First-principles data

formula & space group & method & remark & energy of mixing from NiTeBr and AlTeBr in the C2/m structure [meV/atom] \\
\hline
AlNiTe2Br2 & P-1 & r2SCAN+D3(BJ) & doubtful: it includes the strain energy of another functional's geometry & 26.77 \\